## TaRhCoZn in F-43m, (110)-plane biaxial strain: +1.2%
PBEsol+DMFT results
largest paramagnetic-state d-shell local moment at long times: 0.455 μ_B
largest instantaneous d-shell moment m_inst: 1.465 μ_B
quasiparticle mass enhancement: 1.521

## Co5Al in P-62m, (0001)-plane biaxial strain: -1%
PBEsol+DMFT results
largest paramagnetic-state d-shell local moment at long times: 0.584 μ_B
largest instantaneous d-shell moment m_inst: 1.527 μ_B
quasiparticle mass enhancement: 1.914

## V2Ir3Zn in P4/mmm
PBEsol+DMFT results
largest paramagnetic-state d-shell local moment at long times: 0.344 μ_B
largest instantaneous d-shell moment m_inst: 1.837 μ_B
quasiparticle mass enhancement: 1.268

## Hf2MoSiC4 in P3m1
PBEsol+DMFT results
largest paramagnetic-state d-shell local moment at long times: 0.184 μ_B
largest instantaneous d-shell moment m_inst: 1.749 μ_B
quasiparticle mass enhancement: 1.071

## ZrTiSnSe6 in P3m1
PBEsol+DMFT results
largest paramagnetic-state d-shell local moment at long times: 0.028 μ_B
largest instantaneous d-shell moment m_inst: 1.442 μ_B

## GdMnSi in P4/nmm, biaxially strained by +1% in the (100) plane, cell otherwise fixed
PBEsol+DMFT results
largest paramagnetic-state d-shell local moment at long times: 2.006 μ_B
largest instantaneous d-shell moment m_inst: 2.657 μ_B

## WTiO4 in I41md
PBEsol+DMFT results
largest paramagnetic-state d-shell local moment at long times: 0.073 μ_B
largest instantaneous d-shell moment m_inst: 1.220 μ_B
quasiparticle mass enhancement: 1.054

## LaMnAl6 in P4/mmm
PBEsol+DMFT results
largest paramagnetic-state d-shell local moment at long times: 2.262 μ_B
largest instantaneous d-shell moment m_inst: 2.661 μ_B